First-principles data

reaction RuF5* + Si* → RuF4* + SiF* on Ru/Si-terminated CsCl-type RuSi(110) precovered with 14.4 Si per nm², cell cross-section 0.97 nm^2 | harmonic transition-state theory on optB88-vdW//rev-vdW-DF2 (remark: the same calculation in rev-vdW-DF2 missed its lab check on clean surfaces' barriers; an adsorbed state may be short-lived; it may split as it lands; the surface itself rearranges; the barrier may be far too high, as the path may not begin at the reactant's lowest pose; the path may rise further; only an estimate, as no saddle converged; may be too fast, as any rise to the separated fragments isn't counted) | log10 k_fwd (s⁻¹ per site, unit coverages) at 200 °C -4.7 | log10 k_fwd (s⁻¹ per site, unit coverages) at 300 °C -1.5 | log10 k_fwd (s⁻¹ per site, unit coverages) at 400 °C 0.7
amorphous GeO2, reaction Ge-O + CH3OH → Ge-OCH3 + H-O of one molecule with one Ge-O bond, at one 1.77 Å bond picked for a low product, with the attacked Ge bonded to 4 O, and the leaving O to 2 Ge at an angle of 111° to the bond | transition-state theory on r²SCAN+rVV10 (remark: not checked against measurements; a learned potential made the glass; other bonds change too; the attacked bond doesn't fully break; no tunnelling or back reaction) | log10 of the pre-exponential factor in s⁻¹ at 25 °C, including the zero-point contribution 14.8 | log₁₀ of the elementary-step rate constant in s⁻¹ once the molecule has reached the bond, at 400 °C 6.7 | reaction rate per bond at 400 °C in equilibrium with a gas reservoir at 1 bar (log10 of the value in s⁻¹) 5.5 | log10 of the pre-exponential factor in s⁻¹ at 400 °C, including the zero-point contribution 13.6 | log₁₀ of the elementary-step rate constant in s⁻¹ once the molecule has reached the bond, at 900 °C 9.3 | reaction rate per bond at 900 °C in equilibrium with a gas reservoir at 1 bar (log10 of the value in s⁻¹) 5.2
gas-phase protolysis Ru(Me-amd)2(CO)2 + HCl → Ru(Me-amd)Cl(CO)2 + HMe-amd, HMe-amd: N,N'-dimethylacetamidine, Me-amd: N,N'-dimethylacetamidinate | r²SCAN-D4//ωB97X-D3(BJ) (ωB97X-V for some structures) (remark: the same calculation in ωB97M-V missed its lab check on transition metals' reaction enthalpies) | enthalpy of reaction at 298 K 24.9 kJ/mol
hexagonal Ru (ruthenium) (No. 194), randomly distributed substitutional Zr on Ru sites, defect-to-lattice-site ratio 6.2:100 | r²SCAN on PBEsol geometries | approximate Ru share of the projected DOS at the Fermi level 97 % | approximate Zr share of the projected DOS at the Fermi level 3 %
silicon (111) surface, initially bare with a (2×2) adatom and rest-atom structure, with 2.6 × 10¹⁴ Cl atoms/cm² adsorbed, 1.53 nm^2 surface supercell | HSE06//r²SCAN+rVV10 (remark: a rebuilt layer, which a real surface needn't reach; r2SCAN+rVV10 missed its lab check on level shifts) | E_v of the slab's upper half relative to E_vac -5.27 eV | local LUMO energy in the slab's upper half (vacuum level as zero) -4.36 eV
trigonal Ta2C (tantalum hemicarbide) (No. 164), Ge diffusing by the vacancy mechanism, Ta sublattice, paired with V_Ta, rich limits at the elemental references or the onset of spontaneous vacancy formation, other compounds not considered | RPBE on r²SCAN geometries (remark: the same calculation in r2SCAN missed its lab check; diffusion in real samples may be far faster) | activation energy for diffusion including vacancy formation in the tantalum-rich limit 7.94 eV | activation energy for diffusion including vacancy formation in the carbon-rich limit 6.94 eV
rearranged form of fluorinated β-Ga2O3(010), with terminal F and bridging F, recoil ejection of O from the surface, one trajectory with 9.664 eV imparted along the outward normal to O lying 1.75 Å below the uppermost atom and held to the surface by 3 O-Ga bonds, 1.37 nm² surface cell at 0 K | r²SCAN molecular dynamics | upward displacement of the O atom at 74.83 fs 3.56 Å | upward displacement of the O atom at 95.83 fs 4.02 Å
adsorbed CH2NCH2 on the Al/Cu-terminated (001) facet of the η2 phase of CuAl (lattice parameters a > c > b) | rev-vdW-DF2 | shortest adsorbate-to-substrate C–Al bond distance 2.16 Å | shortest adsorbate-to-substrate N–Al bond distance 1.94 Å | length of the C–H bond in the adsorbed state 1.10 Å | length of the C–N bond in the adsorbed state 1.41 Å
hexagonal WC (tungsten carbide) (No. 187), Ga diffusing by the vacancy mechanism, on the W sublattice, in a pair with one W vacancy | r2SCAN (remark: this method missed its lab check) | activation energy of diffusion at a fixed vacancy concentration 2.52 eV
gas-phase ligand exchange Ru(acac)2(CO)2 + SiH(CH3)3 → RuH(acac)(CO)2 + Si(CH3)3(OC(CH3)(CHC(CH3)(O))), acac: acetylacetonate | ωB97M-V//ωB97X-D3(BJ) | Eckart tunneling correction factor for the highest transition state at 100 °C 1 | Eckart tunneling correction factor for the highest transition state at 200 °C 1 | Eckart tunneling correction factor for the highest transition state at 300 °C 1 | Eckart tunneling correction factor for the highest transition state at 400 °C 1
amorphous HfO2 with 6.7 F atoms/nm², F atom (bonded to Hf of the surface) of intact adsorbed ClF3, at a coverage of 0.84/nm² | r²SCAN ΔSCF on r²SCAN+rVV10 geometries (remark: its lab check passed, but had no case like this; one small patch, and a learned potential made the glass; the surface is metastable, as it has a lower form; partly dissociated, with a bond stretched by over 18%; at best metastable, as a reacted form is lower) | F 1s core ionization energy (relative to the vacuum level of the surface with no adsorbate, calibrated using one experimental peak) 689.62 eV
2H-MoTe2 (P63/mmc), interstitial Ta | r²SCAN+rVV10 with HSE06 band edges (remark: a lower state may be missing) | max. stable charge state q 1 e | lowest stable defect charge state -1 e